Simulation summary

| compound | space group | case | functional | result |
|---|---|---|---|---|
| Mg2Rh2Zn | P4/mbm | - | r2SCAN | unit-cell parameter a 6.488 angstrom; unit-cell edge length c 3.809 angstrom |
| Mo2Si5C7 | R3m | In substituting for Mo (site 2 of 2), 12.5% In | MS-PBEl | density of states within about 0.4 eV of the Fermi energy 0.226 states/eV per atom |
| Bi4AgPd3Sr2 | #115 | neutral Ag self-interstitial, 30-atom supercell, elemental reference states | r2SCAN | ΔEf 0.89 eV |
| MgRb2ClBr3 | #71 | (100)-oriented surface, 7.5 Å thick film | r2SCAN+D3(BJ) | EA 1.57 eV |